Calculated properties

1. tetragonal CaFe₂Al₃ [P4/mmm, No. 123]: HSE06 (remark: without LO-TO splitting) highest Γ-point phonon frequency 346 cm^-1
2. triclinic Ba₂LaRuO₆ [P1̄, No. 2], +0.5% equibiaxial strain in (100): HSE06 (remark: not the ground state) min. optical phonon freq. at Γ (imag. as negative) 50.44 cm^-1